Computed values

r2SCAN gives the 197Au Mössbauer spectrum of AuGaGe (space group F4̄3m, no. 216) a quadrupole splitting (Au) of 0.00 mm/s.